* interstitial C near the interface of amorphous Al2O3 on amorphous InGaZn4O7, 0.1 Å into the amorphous Al2O3 from interface 2, bonded to 2 O + 1 Zn at charge +3, bonded to 1 Ga + 1 O + 1 Zn at charge 0: HSE06 (remark: one site in one model; the defect moves or rebonds away from this site) net spin moment (charge state +2) 0.00 μB, length of the C atom's shortest bond, to O (charge state +2) 1.277 Å, intrinsic atomic orbital (IAO) charge of the C atom (charge state +2) 0.13 e
* amorphous Ga2O3, Ga atom (bonded to 4 O at 1.84 to 1.86 Å) (the lower in coupling of 2 such), quenched, defect-free, sample ID 7: r²SCAN with semicore states (remark: such values missed their lab check; a learned potential made the glass) quadrupole coupling C_Q of ⁷¹Ga 11.7 MHz